compound  symmetry  system  method  result  observed
MnZrSe3  P-31m, #162  -  r2SCAN+rVV10  density 5.55 g/cm³; energy above competing phases 41 meV/atom; cohesive energy 4.78 eV/atom  -
Y2Mg2O5  P-3m1, #164  -  DFT (r2SCAN)  density 4.48 g/cm³; energy above competing phases 95 meV/atom; cohesive energy 6.25 eV/atom  -
CuCrF8  P-1, #2  -  r2SCAN+U+rVV10  density 3.53 g/cm³; energy above competing phases 13 meV/atom  -
WC-type molybdenum mononitride  -  -  DFT (r2SCAN)  density 9.06 g/cm³; cohesive energy 5.62 eV/atom; states at Fermi level 0.528 per eV per atom  MoN (hexagonal): density 9.2 g/cm³ (298 K)
CuPCl  Cmcm, #63  -  r2SCAN+rVV10  density 3.76 g/cm³; cohesive energy 3.46 eV/atom; states at Fermi level 0.482 per eV per atom  -
Be4SiO3N2  Cmc2_1, #36  -  DFT (r2SCAN)  density 3.11 g/cm³; energy above competing phases 31 meV/atom; cohesive energy 6.11 eV/atom  -
LaAg5In2  Pnma  -  DFT (r2SCAN)  density 8.59 g/cm³; energy above competing phases 57 meV/atom; cohesive energy 3.09 eV/atom; states at Fermi level 0.40 per eV per atom  -
Y2AgNiO5  P2_1/c, #14  -  r2SCAN+U  density 5.57 g/cm³; energy above competing phases 69 meV/atom  -
ordered RhAs0.8P0.2  Pnma, #62  -  r2SCAN+rVV10  density 9.24 g/cm³; energy above competing phases 80 meV/atom; cohesive energy 5.06 eV/atom; states at Fermi level 0.41 per eV per atom  -
AuBO2  P2_1, #4  -  DFT (r2SCAN)  density 9.16 g/cm³; energy above competing phases 52 meV/atom; cohesive energy 5.39 eV/atom; states at Fermi level 0.10 per eV per atom  -
CuZrSbO5  P21/c  -  r2SCAN+rVV10  density 6.41 g/cm³; energy above competing phases 87 meV/atom; cohesive energy 5.53 eV/atom  -
NiHfTe4  P6_3/mmc, #194  -  r2SCAN+rVV10  density 7.59 g/cm³; energy above competing phases 93 meV/atom; cohesive energy 4.12 eV/atom; states at Fermi level 0.50 per eV per atom  -
WSb2Se5  P-1, #2  -  r2SCAN+rVV10  density 6.81 g/cm³; energy above competing phases 40 meV/atom; cohesive energy 3.81 eV/atom  -
TiW2O7  Pc  -  r2SCAN+U+rVV10  density 7.52 g/cm³; energy above competing phases 45 meV/atom  -
Ni2MnGeO6  R3  -  r2SCAN+U  density 6.01 g/cm³; energy above competing phases 79 meV/atom  -
Ga8Si  Pmma, #51  -  DFT (r2SCAN)  density 5.92 g/cm³; energy above competing phases 139 meV/atom; cohesive energy 2.90 eV/atom; states at Fermi level 0.34 per eV per atom  -
Mg3N2  P63/mmc  no spin  DFT (r2SCAN)  density 2.68 g/cm³; cohesive energy 3.80 eV/atom  Mg3N2 (Ia-3): density 2.7 g/cm³, cohesive energy 442.96 kcal/mol, or 3.8417 eV per atom (enthalpy of atomisation at 298.15 K)
FeZrF7  P4_2/n, #86  -  r2SCAN+U+rVV10  density 4.20 g/cm³; energy above competing phases 44 meV/atom  -
W2MoN6  I4_1/amd, #141  -  DFT (r2SCAN)  density 3.96 g/cm³; energy above competing phases 223 meV/atom; cohesive energy 5.83 eV/atom  -
Cu2MoO5  P-1  -  DFT (r2SCAN)  density 5.75 g/cm³; cohesive energy 4.84 eV/atom  -
BaSc2ZrO6  C2/m, #12  -  DFT (r2SCAN)  density 4.15 g/cm³; energy above competing phases 127 meV/atom; cohesive energy 6.88 eV/atom  -
Cu3Ge (tricopper germanide)  Fm-3m, #225  -  DFT (r2SCAN)  density 8.78 g/cm³; cohesive energy 3.82 eV/atom; states at Fermi level 0.22 per eV per atom  -
Bi4O7  Cmcm, #63  -  DFT (r2SCAN)  density 9.54 g/cm³; energy above competing phases 45 meV/atom; cohesive energy 3.79 eV/atom  -
AlSiNSeF2  Cc  -  r2SCAN+rVV10  density 3.45 g/cm³; energy above competing phases 95 meV/atom; cohesive energy 5.21 eV/atom  -
LaMnCoSi2  P4/nmm, #129  -  DFT (r2SCAN)  density 5.92 g/cm³; energy above competing phases -5 meV/atom; cohesive energy 4.89 eV/atom; states at Fermi level 0.51 per eV per atom  -
Ti4MnN2  Cmcm, #63  -  DFT (r2SCAN)  density 5.43 g/cm³; energy above competing phases 81 meV/atom; cohesive energy 5.67 eV/atom; states at Fermi level 0.35 per eV per atom  -
La2Er2Mg2InAl  Fmm2, #42  -  DFT (r2SCAN)  density 6.12 g/cm³; energy above competing phases 78 meV/atom; states at Fermi level 0.93 per eV per atom  -
NiSnSb2S6  P2_1, #4  -  r2SCAN+rVV10  density 4.74 g/cm³; energy above competing phases 9 meV/atom; cohesive energy 3.65 eV/atom  -
B-type yttrium sesquioxide  -  no spin  r2SCAN+U  density 5.45 g/cm³  Y2O3 (monoclinic, C2/m): density 5.41 g/cm³ (theoretical (X-ray) density)
HfMo2O6  P21/c  -  DFT (r2SCAN)  density 7.50 g/cm³; energy above competing phases 19 meV/atom; cohesive energy 6.51 eV/atom; states at Fermi level 0.11 per eV per atom  -
Ba2(AsO4)F  C2/m, #12  -  DFT (r2SCAN)  density 5.39 g/cm³; energy above competing phases 16 meV/atom; cohesive energy 5.22 eV/atom  -
Lu2Co15Ru2  R-3m, #166  -  DFT (PBEsol)  density 10.26 g/cm³; states at Fermi level 1.23 per eV per atom  -